First-principles data

1. the reaction MoOCl4* → MoCl4* + O* on Mo(321) precovered with 10.8 O per nm², 1.11 nm² cell: harmonic transition-state theory on optB88-vdW//rev-vdW-DF2 (remark: the same calculation in rev-vdW-DF2 missed its lab check on clean surfaces' barriers; the layer rearranges into a higher form than its reference, and a lower one may exist; the barrier may be far too high, as the top wasn't joined to the reactant; no saddle, as the path falls straight to the products; may be too fast, as any rise to the separated fragments isn't counted) common logarithm of the reaction probability per surface collision from the gas phase at 300 °C, layer blocking not included 0.0
2. the reaction CH3CH(CH3)OH* → CH3CH(CH2)OH* + H* on Rh(111) precovered with 9.9 CO per nm², 1.01 nm² cell: harmonic transition-state theory on r2SCAN+rVV10//rev-vdW-DF2 (remark: the same calculation in rev-vdW-DF2 missed its lab check on clean surfaces' barriers; any barrier to entering the layer is left out; the slab's lower magnetic state isn't used; may be too fast, as any rise to the separated fragments isn't counted) common logarithm of the reaction probability per surface collision from the gas phase at 300 °C, layer blocking not included -2.2
3. reaction SiH3N(CH3)2* → N(CH3)2* + SiH3* on Si-terminated tetragonal MoSi2(112) precovered with 12.1 O per nm², periodic surface cell of 1.24 square nanometres: harmonic transition-state theory on RPBE//rev-vdW-DF2 (remark: the layer has a lower arrangement that the search missed; the surface itself rearranges; may include a further rebuilding of the surface; any barrier to entering the layer is left out; may be too fast, as any rise to the separated fragments isn't counted) common logarithm of the reaction probability per surface collision from the gas phase at 300 °C, layer blocking not included -17.4
4. elementary step N2H4* → NH2NH* + H* on O-covered Ru(0001) with 11.8 preadsorbed O atoms per nm², 1.02 nm² surface supercell: harmonic transition-state theory on r2SCAN+rVV10//rev-vdW-DF2 (remark: the same calculation in rev-vdW-DF2 missed its lab check on clean surfaces' barriers; any barrier to entering the layer is left out) common logarithm of the reaction probability per surface collision from the gas phase at 300 °C, layer blocking not included -1.9
5. reaction Cu(acac)2* → Cu(acac)* + acac* on Al-terminated θ-CuAl2(001) precovered with 5.5 CH3 per nm², 1.83 nm² cell, acac: acetylacetonate: harmonic transition-state theory on optB88-vdW//rev-vdW-DF2 (remark: the same calculation in rev-vdW-DF2 missed its lab check on clean surfaces' barriers; the saddle has no imaginary mode on a rigid slab; the surface itself rearranges; the layer rearranges into a higher form than its reference, and a lower one may exist; may be too fast, as any rise to the separated fragments isn't counted) common logarithm of the reaction probability per surface collision from the gas phase at 300 °C, layer blocking not included 0.0
6. the reaction N2H4* → 2 NH2* on Ir(111) precovered with 13.6 F per nm², 1.03 nm² cell: harmonic transition-state theory on rev-vdW-DF2 (remark: this method missed its lab check on clean surfaces' barriers; any barrier to entering the layer is left out; no saddle, and the path may rise further) common logarithm of the reaction probability per surface collision from the gas phase at 300 °C, layer blocking not included 0.0
7. dissociation of adsorbed SiI3CH3 to adsorbed CH3 and SiI3 on Si-terminated TiSi(210) (lattice constants b < c < a): harmonic transition-state theory on rev-vdW-DF2 (remark: this method missed its lab check on barriers; only an estimate, as no saddle converged; further bonds break past the saddle) log10 γ at 300 °C, γ = reaction probability per gas-surface collision 0.0